Task: estimate the r2SCAN meta-GGA result for Fe2RaS4 in I4/m, #87.
Answer: magnitude of ms(Fe) with SOC 3.17 Bohr magnetons

Task: estimate the r2SCAN meta-GGA result for BaPtZn3 in Cmcm, #63.
Answer: mean atoms-in-molecules (AIM) basin volume for Ba 29.1 Å³, mean atoms-in-molecules (AIM) basin volume for Pt 25.1 Å³ and mean atoms-in-molecules (AIM) basin volume for Zn 19.0 Å³